Computed values

compound; symmetry; system; functional; result
titanium tin platinum selenide (TiSnPtSe6); Cm, #8; -; r2SCAN+rVV10; formation enthalpy -0.70 eV per atom
Ni2SSe2; R-3m; at 3 GPa; hybrid DFT (HSE06); theoretical band gap 0.00 eV
HgZn4SeTe4; Cm, #8; -; CAM-B3LYP; theoretical E_g^dir 4.070 eV
InGeTe3; R-3, #148; -1.5% (0001) biaxial strain; r2SCAN+D3(BJ); atomic volume 31.2 Å³ per atom
lanthanum yttrium antimonide (La5Y3Sb8); R-3m, #166; -; PET-OMAD-S (machine-learned potential); "G_VRH 17.73 GPa; Hill-averaged Young's modulus 47.94 GPa; elastic stiffness coefficient c11 77.67 GPa; elastic stiffness coefficient c12 33.98 GPa; elastic stiffness coefficient c13 48.88 GPa; elastic stiffness coefficient c33 65.67 GPa"
vanadium molybdenum oxide (V2MoO6); P-31m, #162; with the lattice vectors of Ta2MoO6; hybrid DFT (HSE06); net magnetization 0.44 μB/atom
intermetallic RuNiAl; P3m1, #156; -; DFT (r2SCAN); net magnetization 0.21 μB/atom
intermetallic Fe2CoNi2Ir7; Cmm2, #35; -; DFT (PBEsol); net magnetization 0.42 μB/atom
Sc2TaCo; Imm2; +2% biaxial strain in the (010) plane; hybrid DFT (HSE06); theoretical band gap 0.00 eV
hafnium zirconium niobium oxide (HfZr2NbO8); I4/mmm, #139; -; PBEsol+DMFT; "largest screened d-shell local moment in the paramagnetic phase 0.934 μ_B; max. instantaneous d moment 1.482 μ_B"
intermetallic Cu3AgAl3; P1, #1; P1-ordered, unlike-pair fraction 42%; DFT (LDA); density of states within about 0.4 eV of the Fermi energy 0.293 states/eV per atom
intermetallic Cu3In; Pmmn, #59; -; DFT (r2SCAN); density of states within about 0.2 eV of the Fermi energy 0.325 states/eV per atom
Pb2GeF8; C2/m, #12; -; evGW0@r2SCAN; theoretical band gap 7.81 eV
Sc2GeS4; Fd-3m, #227; -; DFT (LDA); theoretical E_g^dir 0.919 eV
Hf2AgAs4; P-4m2; -; MVS; theoretical band gap 0.00 eV
strontium magnesium tin selenide (SrMgSn2Se4); Imma, #74; Imma-ordered, unlike-pair fraction 62%; DFT (r2SCAN); "density 5.153 g/cm3; mean nearest-neighbor separation 2.937 Å; cell parameter a 8.440 Å; lattice parameter b 11.97 Å; c-axis lattice parameter 8.487 Å"